DFT results

1. bare Ru(0001), reaction Ru(tmm)(CO)3 → Ru(tmm)(CO)2* + CO* (Ru(tmm)(CO)3 = tricarbonyl(trimethylenemethane)ruthenium) at a full inhibitor layer of benzotriazole (bound by benzotriazole → C6H5N3*; 1.9 per nm²), less one molecule per cell,, 1.57 nm² cell: r2SCAN+rVV10 Bader charge of the reacting C atom at the transition state 0.71 e